Computed values

| Crystal | System | Theory | Remark | Result |
|---|---|---|---|---|
| the reaction CHCHC* → CHC* + CH* on Co(0001) | - | r²SCAN+rVV10//rev-vdW-DF2 | not checked against measurements | reaction energy E_rxn, non-interacting separate adsorbates -0.01 eV |
| 0.25 ML O(hcp)/Ru(0001)-(2×2) | O atom (bonded to C, and to Ru of the surface; one of 3 alike) of intact adsorbed W(CO)6, coverage 0.99 per nm² | r²SCAN+rVV10 | at best metastable, as a reacted form is lower | O–C bond length 1.24 Å; d(O–Ru_surf) 2.11 Å; z coordinate relative to the highest non-hydrogen atom of the slab without adsorbate 0.9 Å |